Simulation summary

TiI4 on an initially clean TiO2(101) surface, anatase polymorph, associative (non-dissociative) adsorption at 0.86 nm⁻² by RPBE-D3//r²SCAN+rVV10 (remark: not checked against measurements) → adsorption energy (negative if bound) -1.37 eV